## γ-molybdenum monocarbide (112̄0) surface, 5.8 Å film
GGA-PBE results
WF: 4.24 eV
experiment: MoC (phase not stated): work function 3.8 eV